Simulation summary

When CH2CHCO adsorbed on Rh(111) is calculated with rev-vdW-DF2, the shortest interfacial C–Rh bond, adsorbate C to surface Rh is 2.04 Å, the shortest interfacial O–Rh bond, adsorbate O to surface Rh is 2.11 Å, the C-H bond length of the adsorbed species is 1.10 Å, the max. C-C bond length (adsorbate) is 1.47 Å and the C-O bond length of the adsorbed species is 1.28 Å. When CH3NC on Si-terminated MnP-type RhSi(011), axes b < a < c is calculated with rev-vdW-DF2, the shortest interfacial C–Rh bond, adsorbate C to surface Rh is 2.02 Å, the shortest interfacial C–Si bond, adsorbate C to surface Si is 2.38 Å, the shortest interfacial N–Si bond, adsorbate N to surface Si is 1.90 Å, the d_max(C-N) within the adsorbate is 1.46 Å and the C-H bond length of the adsorbed species is 1.10 Å. When the CH3N(CH2)CH2 adsorbate on the Al/Rh-terminated RhAl(110) facet is calculated with rev-vdW-DF2, the shortest interfacial C–Rh bond, adsorbate C to surface Rh is 2.15 Å, the shortest interfacial N–Al bond, adsorbate N to surface Al is 2.01 Å and the d_max(C-N) within the adsorbate is 1.50 Å.